First-principles data

Crystal; Space group; Case; Functional; Result
rhombohedral intermetallic Mo₂Cr₃Fe; R3̄m, rhombohedral; -; r2SCAN; cell volume per atom 12.6 Å³/atom
tetragonal intermetallic V₂Ru₃Zn; P4/mmm, tetragonal; -0.8% [001] uniaxial strain; AM05; theoretical band gap 0.00 eV